Computed values

[transition-state theory on optB88-vdW//r2SCAN+rVV10 (no better than guessing on published processes)] bare W(110) versus amorphous Si3N4 with 4.3 NH2 and 4.3 NH per nm², initial uptake of dichlorobis(cyclopentadienyl)hafnium after the inhibitor bis(dimethylamino)dimethylsilane (100 Pa; a layer with a one-molecule gap in each cell wherever it stays), precursor at 10 Pa (remark: r2SCAN+rVV10 missed its lab check on sticking probabilities; first steps on ideal surfaces, not a film's selectivity; one patch of a glass that a learned potential made; the reference surface relaxed to a lower form; the slab has a lower form; this approach missed its lab check on selectivity; uptake on W(110) may be too high): log10 of the uptake rate on W(110) over that on Si3N4 (150 °C) = 6.1